Computed values

hexagonal AlB<sub>2</sub> (#191), +0.5% uniaxial strain along [0001]
functional: rSCAN
N(E) within ~0.2 eV of E<sub>F</sub>: 0.117 states/eV per atom

tetragonal Rh<sub>2</sub>TiHf<sub>3</sub> (#99), -0.75% biaxial strain in the (001) plane
functional: HSE06
N(E) within ~0.2 eV of E<sub>F</sub>: 0.383 states/eV per atom
E(ε) − E(0): 1.652 meV atom⁻¹
mean in-plane stress σ<sub>∥</sub> (positive = tensile): -2.044 GPa

HfNbTi2N4 (I4/mmm)
functional: r²SCAN
N(E) within ~0.2 eV of E<sub>F</sub>: 0.440 states/eV per atom

tetragonal SnCo<sub>2</sub>LaSi (#107), on the lattice of LaCo2SiGe
functional: mBEEF
N(E) within ~0.2 eV of E<sub>F</sub>: 0.460 states/eV per atom

BaLa2Pt (R3m)
functional: rev-vdW-DF2
N(E) within ~0.2 eV of E<sub>F</sub>: 1.417 states/eV per atom
mean Fermi speed: 1.616 10⁵ m/s

tetragonal VMoSi (#129)
functional: WC
N(E) within ~0.2 eV of E<sub>F</sub>: 0.679 states/eV per atom

B2 AlCo
functional: r2SCAN+rVV10
N(E) within ~0.2 eV of E<sub>F</sub>: 0.395 states/eV per atom
mean Fermi speed: 3.177 10⁵ m/s

hexagonal PdNbSi (#194)
functional: LDA+SOC
N(E) within ~0.2 eV of E<sub>F</sub>: 0.559 states/eV per atom

L21 InCu<sub>2</sub>Y
functional: r²SCAN
N(E) within ~0.2 eV of E<sub>F</sub>: 0.322 states/eV per atom
mean Fermi speed: 7.181 10⁵ m/s

orthorhombic Ga<sub>3</sub>SbNAs<sub>3</sub> (#25), on the lattice of Ga3AlNAs3
functional: r2SCAN+SOC
N(E) within ~0.2 eV of E<sub>F</sub>: 0.392 states/eV per atom

tetragonal Mo<sub>2</sub>TiTa<sub>3</sub> (#123)
functional: WC
N(E) within ~0.2 eV of E<sub>F</sub>: 1.147 states/eV per atom

trigonal Sn<sub>2</sub>Ir<sub>2</sub>Cd (#164), +3% biaxial strain in the (0001) plane
functional: OFR2
N(E) within ~0.2 eV of E<sub>F</sub>: 0.502 states/eV per atom
E(ε) − E(0): 18.21 meV atom⁻¹
mean in-plane stress σ<sub>∥</sub> (positive = tensile): 5.119 GPa